DFT results

Formula & Space group & Case & Theory & Remark & Result \\
\hline
EuCaMgPAs & Cmc2$_1$ & - & DFT (r2SCAN) & - & N(E) within ~0.4 eV of E$_F$ 1.433 states/eV per atom; spin polarization around the Fermi energy 99.17 %; largest atomic spin magnetic moment 6.535 μB \\
NiIr$_2$Si$_2$ & P$\bar{3}$m1 & - & MACE-MPA-0 (machine-learned potential) & - & mean atomic volume 13.7 Å^3/atom \\
SnAt$_2$ & - & two-dimensional crystal, two layers, parallel, At over At & DFT (LDA) & - & CBM depth below vacuum 4.12 eV \\
AlGaTe$_3$ & Imm2 & 1 + 1 superlattice & vdW-DF2 & - & electron effective mass 0.34 m_0 \\
VWO$_4$ & P2$_1$/m & 4 + 4 superlattice & DFT (r2SCAN) & - & calculated density 7.340 g/cm3; average nearest-neighbor distance ⟨d$_{NN}$⟩ 1.908 angstrom; lattice parameter a 4.886 angstrom; b-axis length 2.905 angstrom; unit-cell parameter c 19.05 angstrom; β angle of the conventional unit cell 91.23 ° \\
Ir$_4$CoPtNi$_2$ & P$\bar{4}$m2 & 1 + 1 superlattice & DFT (PBEsol) & - & computed energy band gap 0.00 eV \\
MnIr$_2$Co & P4/mmm & - & PBEsol+SOC & - & computed energy band gap 0.00 eV \\
GeP & - & two-dimensional crystal, two layers, parallel, P over P & r2SCAN+D3(BJ) & - & computed lowest direct bandgap 2.127 eV \\
Sr$_2$MgZnP$_2$F$_2$ & P$\bar{4}$m2 & 1 + 1 superlattice & HSE06+BSE & - & 50th-percentile optical transition energy 4.684 eV \\
TaCoMo & Imma & 1 + 1 superlattice & DFT (r2SCAN) & - & bulk modulus B 252 GPa \\
Sr3Ca3Sn2O & P3m1 & 1 + 1 superlattice & optB86b-vdW & doubtful: it includes the strain energy of another functional's geometry & formation enthalpy -1.11 eV per atom \\
USbAsO$_6$ & Cm & 1 + 1 superlattice & MACE-MPA-0+D3(BJ) (machine-learned potential) & - & highest phonon frequency at q = 0 for the cell used in the calculation 813.5 1/cm \\